Task: estimate the PBEsol result for monoclinic Cd5STe3Se (Cm) (remark: doubtful: the cell and its end members may not have kept one structure).
Answer: mixing energy relative to Cd5STe4 and Cd5SSe4 in the C2/m structure 4.450 meV per atom

Task: estimate the PBEsol result for monoclinic Cd5STe2Se2 (Cm) (remark: doubtful: the cell and its end members may not have kept one structure).
Answer: mixing energy relative to Cd5STe4 and Cd5SSe4 in the C2/m structure 6.873 meV per atom